Relaxed structures from a DFT study of Fe on Al's site at the perfect basal screw dislocation in AlN (P63mc)

They can include metastable forms and reference structures, such as a clean host or a free molecule. Learned potentials proposed many of the starting structures, and made any amorphous part.

The defect in the dipole's cell (Al287FeN288, charge -2, net moment 3 μB), relaxed in r2SCAN:
576
Lattice="16.2484 -14.9327 1.5532 16.1962 14.9327 -1.5536 0 0 12.4276" pbc="T T T"
N 22.718 7.174 -0.645
Al 10.128 7.76 -0.608
Al 20.928 7.764 -0.471
N 20.931 9.666 -0.452
Al 11.928 10.241 -0.457
N 20.919 4.71 -0.371
Al 11.94 5.276 -0.391
N 11.925 7.167 -0.444
N 17.318 7.181 -0.365
Al 15.523 7.769 -0.361
N 15.525 9.661 -0.362
Al 17.317 10.255 -0.354
N 15.531 4.685 -0.283
Al 17.323 5.285 -0.292
N 17.318 12.151 -0.284
Al 15.519 12.745 -0.26
N 11.927 2.179 -0.165
Al 20.902 2.806 -0.228
N 17.314 2.199 -0.121
Al 15.528 2.788 -0.133
N 15.559 -0.299 0.116
N 20.895 -0.307 0.129
Al 17.349 0.299 0.089
Al 11.96 0.278 0.158
Al 22.669 0.303 0.179
N 3.778 2.194 0.185
Al 29.056 2.788 0.205
Al 15.565 -2.197 0.262
N 25.373 2.2 0.333
N 11.965 -2.807 0.358
Al 20.958 -2.198 0.355
N 10.202 -0.321 0.352
N 22.726 -2.817 0.539
Al 10.178 -2.208 0.506
Al 7.442 2.777 0.517
N 10.165 -5.278 0.631
Al 22.757 -4.686 0.597
N 7.441 4.671 0.576
Al 25.451 5.239 0.631
N 26.382 -5.284 0.913
Al 6.532 -4.682 0.94
Al 9.225 5.264 0.945
N 9.215 7.157 0.93
Al 23.643 7.749 0.884
N 6.519 -2.78 0.966
Al 26.39 -2.196 1.022
Al 23.657 2.77 1.045
N 23.651 4.688 0.984
N 26.449 -0.378 1.059
N 20.012 7.188 1.097
Al 12.83 7.763 1.119
N 12.835 9.647 1.106
Al 20.019 10.248 1.119
N 28.19 -2.819 1.198
Al 4.728 -2.207 1.177
N 9.178 2.172 1.233
N 12.844 4.678 1.19
Al 20.017 5.29 1.184
N 14.626 7.171 1.192
Al 18.22 7.77 1.18
N 18.222 9.666 1.19
Al 14.619 10.255 1.192
Al 6.482 0.313 1.308
N 18.222 4.697 1.267
Al 14.634 5.277 1.255
N 14.627 12.147 1.276
Al 18.219 12.738 1.278
N 4.72 -0.309 1.377
N 31.781 -0.292 1.448
Al 28.105 0.294 1.432
N 14.625 2.19 1.438
N 19.998 2.204 1.369
Al 12.838 2.785 1.374
Al 18.222 2.795 1.409
Al 1.115 0.301 1.468
N 14.662 -12.729 1.68
Al 18.244 -12.137 1.704
N 12.876 -0.311 1.727
N 18.256 -0.29 1.667
N 23.594 -0.332 1.705
Al 14.656 0.29 1.652
Al 20.058 0.308 1.673
N 28.171 2.207 1.741
N 18.264 -10.239 1.843
N 14.664 -2.792 1.832
Al 18.266 -2.187 1.824
Al 4.684 2.799 1.78
N 12.884 -10.24 1.923
Al 14.667 -9.654 1.858
Al 20.053 -9.645 1.927
N 14.667 -7.754 1.918
Al 18.264 -7.16 1.929
N 18.266 -5.266 1.916
Al 14.665 -4.689 1.916
N 20.052 -2.776 1.921
Al 12.87 -2.209 1.883
Al 9.223 0.26 1.898
N 6.438 2.165 1.938
N 20.055 -7.755 2.013
Al 12.865 -7.18 1.995
N 12.872 -5.281 2.002
Al 20.065 -4.671 1.984
Al 26.341 2.679 1.99
N 9.237 -2.79 2.104
Al 23.686 -2.151 2.087
N 26.386 4.661 2.12
Al 6.509 5.265 2.118
N 9.237 -7.771 2.18
Al 23.672 -7.172 2.226
N 23.677 -5.28 2.181
Al 9.249 -4.696 2.201
N 7.452 -5.272 2.466
Al 25.47 -4.665 2.451
N 25.458 -2.784 2.537
Al 7.454 -2.203 2.507
N 10.155 4.669 2.547
Al 22.722 5.267 2.549
N 22.717 7.177 2.458
Al 10.129 7.763 2.498
Al 20.928 7.763 2.634
Al 11.921 10.258 2.646
N 3.816 -2.787 2.73
N 7.503 -0.306 2.714
N 22.682 2.226 2.715
N 20.916 4.712 2.736
Al 11.94 5.276 2.716
N 11.925 7.167 2.664
N 17.319 7.181 2.742
Al 15.524 7.769 2.745
N 15.526 9.662 2.744
N 20.93 9.665 2.655
Al 29.071 -2.185 2.781
Fe 25.493 0.403 2.809
Al 10.152 2.786 2.774
N 15.532 4.686 2.825
Al 17.325 5.284 2.814
Al 17.317 10.256 2.752
N 17.318 12.151 2.823
Al 15.52 12.746 2.846
N 11.926 2.179 2.942
Al 20.923 2.805 2.878
N 2.026 -0.296 2.994
N 29.09 -0.295 2.955
Al 3.806 0.303 2.98
Al 30.857 0.302 3.016
N 17.317 2.201 2.986
Al 15.531 2.788 2.973
N 17.347 -12.733 3.234
N 15.564 -0.298 3.222
Al 17.355 0.302 3.194
Al 22.855 0.346 3.242
Al 15.553 -12.14 3.252
N 20.995 -0.269 3.265
Al 11.96 0.278 3.265
N 3.778 2.194 3.292
Al 29.055 2.803 3.308
N 15.573 -10.239 3.396
Al 17.36 -9.647 3.403
N 17.359 -2.78 3.387
Al 15.567 -2.196 3.367
N 20.961 -10.238 3.479
Al 11.956 -9.673 3.505
N 17.363 -7.751 3.474
Al 15.567 -7.166 3.47
N 15.571 -5.27 3.469
Al 17.365 -4.675 3.459
N 11.964 -2.809 3.464
Al 20.989 -2.162 3.462
N 10.202 -0.322 3.459
N 11.959 -7.761 3.553
Al 20.968 -7.162 3.58
N 20.973 -5.269 3.552
Al 11.96 -4.706 3.562
Al 10.178 -2.209 3.612
N 25.388 2.421 3.615
Al 7.442 2.778 3.623
Al 10.154 -7.199 3.722
N 10.164 -5.286 3.738
Al 22.77 -4.654 3.704
N 22.763 -2.763 3.662
N 7.441 4.672 3.683
Al 25.446 5.198 3.726
N 22.757 -7.773 3.754
N 26.382 -5.284 4.021
Al 6.534 -4.689 4.046
N 9.214 7.161 4.037
Al 23.646 7.737 3.991
N 6.52 -2.784 4.072
Al 26.383 -2.112 4.147
N 23.623 4.736 4.109
Al 9.225 5.267 4.051
Al 23.663 2.822 4.174
N 20.014 7.189 4.206
Al 12.829 7.768 4.223
N 12.832 9.656 4.209
Al 20.018 10.249 4.225
N 28.176 -2.796 4.301
Al 4.728 -2.208 4.283
N 9.178 2.172 4.34
N 12.844 4.678 4.297
Al 20.02 5.291 4.29
N 14.624 7.174 4.299
Al 18.221 7.77 4.287
N 18.222 9.667 4.297
Al 14.619 10.258 4.297
Al 6.482 0.313 4.414
N 18.223 4.7 4.376
Al 14.634 5.279 4.361
N 14.625 12.15 4.382
Al 18.219 12.739 4.384
N 4.721 -0.309 4.484
N 26.5 -0.293 4.484
Al 28.193 0.324 4.547
N 14.625 2.19 4.543
N 20.003 2.216 4.477
Al 12.838 2.785 4.48
Al 18.224 2.799 4.514
N 31.781 -0.289 4.552
Al 1.116 0.302 4.573
N 14.659 -12.728 4.792
Al 18.244 -12.136 4.809
N 12.876 -0.312 4.833
N 18.267 -0.286 4.767
Al 14.656 0.29 4.756
Al 20.069 0.321 4.763
N 18.264 -10.238 4.948
N 14.664 -2.791 4.937
Al 18.273 -2.185 4.926
N 28.173 2.233 4.87
Al 4.684 2.8 4.886
N 12.881 -10.229 5.037
Al 14.667 -9.65 4.964
Al 20.054 -9.643 5.031
N 14.669 -7.751 5.024
Al 18.265 -7.159 5.034
N 18.269 -5.265 5.02
Al 14.665 -4.688 5.02
N 20.06 -2.775 5.017
Al 12.87 -2.21 4.988
Al 9.223 0.259 5.004
N 6.438 2.165 5.044
N 20.057 -7.752 5.116
Al 12.867 -7.177 5.095
N 12.873 -5.279 5.107
Al 20.068 -4.669 5.085
N 23.736 -0.295 5.067
Al 26.381 2.847 5.095
N 9.237 -2.792 5.21
Al 23.689 -2.168 5.24
Al 6.509 5.266 5.224
N 9.24 -7.785 5.287
Al 23.671 -7.167 5.33
N 23.677 -5.272 5.288
Al 9.248 -4.699 5.305
N 26.393 4.739 5.281
N 7.453 -5.277 5.574
Al 25.472 -4.665 5.552
Al 7.454 -2.203 5.612
N 22.716 7.19 5.58
Al 10.128 7.765 5.604
N 25.458 -2.784 5.651
N 10.155 4.67 5.652
Al 22.719 5.287 5.666
Al 20.925 7.769 5.743
N 3.815 -2.786 5.837
N 7.503 -0.306 5.82
Al 11.94 5.278 5.822
N 11.925 7.171 5.769
N 17.318 7.182 5.849
N 20.929 9.669 5.763
Al 11.925 10.255 5.753
Al 29.072 -2.174 5.881
Al 25.454 0.299 5.898
N 22.661 2.201 5.854
Al 10.152 2.786 5.88
N 15.532 4.687 5.931
N 20.919 4.718 5.851
Al 17.324 5.286 5.921
Al 15.523 7.771 5.851
N 15.525 9.664 5.851
Al 17.318 10.256 5.859
N 17.318 12.151 5.93
N 11.926 2.179 6.048
Al 20.911 2.815 5.994
Al 15.521 12.745 5.954
N 2.026 -0.295 6.101
N 29.124 -0.284 6.081
Al 3.806 0.303 6.086
Al 30.883 0.306 6.135
N 17.315 2.201 6.09
Al 15.529 2.789 6.078
N 17.35 -12.732 6.34
N 15.563 -0.298 6.325
Al 17.354 0.302 6.293
Al 15.557 -12.136 6.358
N 20.94 -0.292 6.38
Al 11.96 0.277 6.37
Al 22.71 0.335 6.437
N 3.778 2.194 6.398
Al 29.075 2.805 6.423
N 15.574 -10.237 6.503
Al 17.362 -9.646 6.509
N 17.36 -2.78 6.488
Al 15.567 -2.196 6.471
N 20.961 -10.236 6.585
Al 11.977 -9.642 6.622
N 17.363 -7.751 6.579
Al 15.567 -7.165 6.576
N 15.57 -5.269 6.575
Al 17.366 -4.676 6.564
N 11.965 -2.809 6.57
Al 20.965 -2.188 6.575
N 10.201 -0.322 6.564
N 25.407 2.213 6.627
N 11.967 -7.743 6.662
Al 20.965 -7.165 6.686
N 20.967 -5.271 6.659
Al 11.962 -4.706 6.668
Al 10.178 -2.21 6.717
Al 7.442 2.778 6.729
Al 10.156 -7.195 6.82
N 10.165 -5.283 6.843
Al 22.764 -4.667 6.816
N 22.744 -2.778 6.783
N 7.441 4.671 6.788
N 22.756 -7.771 6.858
Al 25.445 5.285 6.85
N 26.382 -5.277 7.128
Al 6.533 -4.686 7.15
N 9.214 7.159 7.142
Al 23.638 7.766 7.104
N 6.52 -2.782 7.178
Al 26.39 -2.168 7.249
N 23.655 4.706 7.209
Al 9.225 5.265 7.158
Al 23.67 2.799 7.277
N 20.012 7.192 7.314
Al 12.829 7.768 7.33
N 12.832 9.657 7.316
Al 20.019 10.251 7.333
N 28.18 -2.791 7.409
Al 4.728 -2.208 7.39
N 9.178 2.172 7.446
N 12.843 4.678 7.403
Al 20.015 5.295 7.401
N 14.624 7.175 7.405
Al 18.219 7.772 7.395
N 18.222 9.668 7.404
Al 14.621 10.256 7.405
N 26.42 -0.295 7.465
Al 6.482 0.313 7.52
N 18.221 4.7 7.483
Al 14.633 5.28 7.468
N 14.626 12.149 7.49
Al 18.22 12.738 7.492
N 4.721 -0.309 7.59
Al 28.173 0.302 7.638
N 14.623 2.19 7.648
N 19.991 2.21 7.586
Al 12.837 2.785 7.586
Al 18.215 2.8 7.622
N 31.788 -0.292 7.668
Al 1.121 0.301 7.684
N 14.672 -12.725 7.903
Al 18.245 -12.137 7.916
N 12.875 -0.311 7.938
N 18.244 -0.292 7.876
Al 14.654 0.289 7.861
Al 20.03 0.316 7.88
N 14.664 -2.79 8.042
Al 18.259 -2.19 8.035
N 28.159 2.21 7.962
Al 4.684 2.799 7.993
N 18.264 -10.238 8.055
Al 14.675 -9.648 8.075
Al 20.054 -9.645 8.138
N 14.67 -7.75 8.132
Al 18.262 -7.162 8.141
N 18.263 -5.268 8.127
Al 14.666 -4.687 8.127
N 20.044 -2.785 8.126
Al 12.87 -2.209 8.093
N 23.71 -0.285 8.135
Al 9.224 0.259 8.111
N 12.891 -10.229 8.151
N 20.055 -7.754 8.222
Al 12.87 -7.17 8.207
N 12.874 -5.275 8.217
Al 20.061 -4.678 8.194
N 6.439 2.166 8.151
Al 26.375 2.808 8.157
N 9.238 -2.788 8.316
Al 23.675 -2.178 8.346
Al 6.508 5.261 8.33
N 9.234 -7.744 8.404
Al 23.67 -7.173 8.437
N 23.675 -5.278 8.397
Al 9.249 -4.694 8.411
N 26.382 4.703 8.356
N 7.451 -5.261 8.684
Al 25.467 -4.673 8.663
Al 7.454 -2.203 8.719
N 22.718 7.18 8.681
Al 10.129 7.759 8.711
N 25.452 -2.783 8.753
N 10.155 4.669 8.759
Al 22.725 5.273 8.769
N 3.817 -2.785 8.944
N 7.503 -0.305 8.927
N 22.657 2.191 8.949
Al 11.94 5.276 8.929
N 11.925 7.168 8.875
Al 20.926 7.767 8.85
N 20.931 9.668 8.87
Al 11.924 10.25 8.864
Al 29.075 -2.184 8.997
Al 25.429 0.286 8.997
Al 10.152 2.785 8.987
N 15.53 4.687 9.037
N 20.921 4.713 8.953
Al 17.322 5.286 9.028
N 17.317 7.182 8.956
Al 15.523 7.77 8.959
N 15.526 9.663 8.958
Al 17.318 10.256 8.967
N 17.319 12.151 9.037
Al 20.906 2.81 9.098
Al 15.521 12.745 9.062
N 2.03 -0.297 9.21
N 29.094 -0.293 9.175
Al 3.808 0.304 9.194
Al 30.866 0.3 9.24
N 11.927 2.179 9.155
N 17.309 2.2 9.197
Al 15.524 2.789 9.185
N 17.353 -12.733 9.449
N 15.553 -0.299 9.433
Al 17.338 0.301 9.403
Al 15.562 -12.137 9.47
N 20.925 -0.299 9.476
Al 11.96 0.278 9.477
Al 22.696 0.325 9.545
N 3.78 2.194 9.506
Al 29.061 2.792 9.529
N 15.577 -10.238 9.613
Al 17.364 -9.647 9.618
N 17.352 -2.784 9.596
Al 15.562 -2.197 9.58
N 20.96 -10.238 9.692
Al 11.971 -9.65 9.726
N 17.363 -7.752 9.687
Al 15.567 -7.166 9.686
N 15.567 -5.27 9.683
Al 17.362 -4.679 9.672
N 11.966 -2.804 9.678
Al 20.954 -2.196 9.681
N 10.202 -0.32 9.672
N 25.396 2.204 9.681
N 11.96 -7.748 9.769
Al 20.964 -7.17 9.793
N 20.963 -5.278 9.765
Al 11.964 -4.698 9.777
Al 10.178 -2.208 9.825
Al 7.442 2.778 9.837
Al 10.159 -7.173 9.936
Al 22.758 -4.676 9.923
N 22.734 -2.786 9.878
N 7.441 4.671 9.896
Al 25.445 5.269 9.949
N 22.754 -7.778 9.964
N 10.167 -5.271 9.953
N 26.382 -5.284 10.232
N 9.215 7.156 10.25
Al 23.64 7.759 10.208
Al 6.531 -4.678 10.26
N 6.519 -2.777 10.287
N 23.655 4.694 10.309
Al 9.226 5.263 10.266
Al 26.382 -2.181 10.362
Al 23.663 2.784 10.385
N 20.012 7.189 10.419
Al 12.83 7.763 10.437
N 12.835 9.648 10.421
Al 20.019 10.25 10.441
N 28.176 -2.796 10.519
Al 4.727 -2.206 10.498
N 26.399 -0.306 10.516
N 12.843 4.678 10.51
Al 20.016 5.293 10.506
N 14.625 7.172 10.513
Al 18.219 7.771 10.502
N 18.222 9.667 10.511
Al 14.621 10.255 10.512
Al 6.482 0.313 10.628
N 9.178 2.173 10.553
N 18.22 4.7 10.588
Al 14.633 5.278 10.576
N 14.628 12.145 10.596
Al 18.219 12.738 10.599
N 4.721 -0.308 10.699
N 19.984 2.207 10.686
Al 12.837 2.785 10.695
Al 18.211 2.799 10.727
N 31.784 -0.292 10.769
Al 1.118 0.301 10.789
Al 28.152 0.287 10.757
N 14.624 2.19 10.758
N 14.661 -12.73 11.005
Al 18.247 -12.137 11.025
N 12.875 -0.31 11.048
N 18.23 -0.295 10.977
Al 14.654 0.289 10.972
Al 20.014 0.311 10.98
Al 18.256 -2.193 11.142
N 28.147 2.197 11.063
Al 4.684 2.799 11.101
N 18.265 -10.239 11.164
Al 14.67 -9.653 11.181
Al 20.054 -9.646 11.246
N 14.666 -7.754 11.239
Al 18.261 -7.163 11.249
N 18.259 -5.271 11.235
Al 14.666 -4.687 11.236
N 14.664 -2.791 11.152
N 20.037 -2.793 11.231
Al 12.87 -2.207 11.203
N 23.685 -0.293 11.178
Al 9.224 0.26 11.218
N 12.883 -10.239 11.251
N 20.054 -7.756 11.33
Al 12.867 -7.173 11.315
N 12.873 -5.277 11.324
Al 20.058 -4.683 11.302
N 6.439 2.166 11.258
Al 26.363 2.792 11.255
N 9.237 -2.786 11.425
Al 23.664 -2.188 11.446
N 26.381 4.69 11.447
Al 6.508 5.262 11.44
N 9.237 -7.756 11.504
Al 23.669 -7.182 11.543
N 23.671 -5.294 11.497
Al 9.248 -4.69 11.522
N 7.451 -5.266 11.789
Al 25.461 -4.687 11.767
N 25.436 -2.808 11.845
Al 7.454 -2.2 11.828
N 10.155 4.669 11.867
Al 22.727 5.267 11.874
N 7.504 -0.304 12.035
N 22.644 2.183 12.034
N 3.816 -2.786 12.051
Al 29.075 -2.18 12.111
Al 25.399 0.254 12.117
Al 10.152 2.786 12.095
N 2.026 -0.296 12.316
N 29.107 -0.294 12.275
Al 3.806 0.304 12.301
Al 30.864 0.302 12.343
N 17.351 -12.733 12.554
Al 15.558 -12.139 12.574
N 15.575 -10.24 12.717
Al 17.362 -9.648 12.725
N 17.356 -2.782 12.709
N 20.96 -10.238 12.8
Al 11.968 -9.657 12.83
N 17.362 -7.752 12.796
Al 15.566 -7.167 12.793
N 15.569 -5.271 12.79
Al 17.364 -4.678 12.781
N 11.958 -7.754 12.874
Al 20.962 -7.171 12.902
N 20.958 -5.282 12.874
Al 11.963 -4.702 12.885
Al 10.156 -7.184 13.044
N 22.755 -7.776 13.075
